Calculated properties

Sb4SSe5 (C2/m) by r2SCAN-L -> density of electronic states g(E) within roughly 0.2 eV on either side of the Fermi level 0.118 states/eV per atom
Sc3CoAu2 (P4/mmm, no. 123) by DFT-LDA -> density of electronic states g(E) within roughly 0.2 eV on either side of the Fermi level 0.825 states/eV per atom, spin polarisation in the vicinity of the Fermi level -1.22 %, highest spin moment of any atom 0.248 Bohr magnetons
γ-Cu3Sn, at a pressure of 16 GPa by HSE06 hybrid DFT -> density of electronic states g(E) within roughly 0.2 eV on either side of the Fermi level 0.155 states/eV per atom, avg. Fermi velocity vF 16.08 10⁵ m/s
Lu2AsTe (P63/mmc) by MS0 -> density of electronic states g(E) within roughly 0.2 eV on either side of the Fermi level 0.403 states/eV per atom
Sr4Zn (I4/mmm), -1.2% biaxial strain in the (100) plane by GGA-PBEsol -> density of electronic states g(E) within roughly 0.2 eV on either side of the Fermi level 0.951 states/eV per atom, energy relative to the unstrained structure 1.727 meV per atom, average in-plane stress (tensile positive) -0.547 GPa
tantalum monoboride (Cmcm, no. 63), biaxially strained by +1% in the (001) plane, cell otherwise fixed by GGA-PBEsol -> density of electronic states g(E) within roughly 0.2 eV on either side of the Fermi level 0.216 states/eV per atom, avg. Fermi velocity vF 6.564 10⁵ m/s, energy relative to the unstrained structure 4.393 meV per atom, average in-plane stress (tensile positive) 6.932 GPa
Ir3GaGe2 (P6/mmm, no. 191), at the lattice parameters of Co3GaGe2 by HSE06 hybrid DFT -> density of electronic states g(E) within roughly 0.2 eV on either side of the Fermi level 0.282 states/eV per atom
Mo2Ni7 (C2/m, no. 12) by LAK -> density of electronic states g(E) within roughly 0.2 eV on either side of the Fermi level 0.852 states/eV per atom